Calculated properties

r²SCAN predicts that Cs2SnCl2I2 in I4/mmm has a cell parameter a of 5.610 Å and a length of lattice vector c of 19.11 Å. When it is measured, a = 5.59, b = 5.59, c = 18.898 Å (single crystal, 293 K, single-crystal X-ray diffraction).

HSE predicts that a MgPb2SSe2(11-20) slab in P3m1 (6.1 Å film) has a specific surface energy of 0.5 J m⁻².

LAK predicts that a vanadium dopant on a ruthenium site in modified-fluorite RuO2 (1 in 8) (remark: doubtful: it includes the strain energy of another functional's geometry) has a ΔE_sub of -3.3 eV.

MACE-MPA-0 (machine-learned potential) predicts that Al_Zn in KZnSb in P-6m2 (1 in 8) has a ΔE_sub of 0.6 eV.